DFT results

Calculations on YAgSSe (R-3m) with r²SCAN+D3(BJ)-ATM yield an ε(0) of 18.6.

With r2SCAN meta-GGA, we obtain for Li2O (P4_2/mnm) ((110) plane strained biaxially by -1.2%) an ε(0) of 7.0. Experimentally, unstrained Li2O (Fm-3m) has a static permittivity of 8.1 (single crystal, 298 K).